MgRhNiIn (F-43m) by HSE06 (remark: without LO-TO splitting) -> highest-frequency Γ mode without LO–TO splitting 282 cm^-1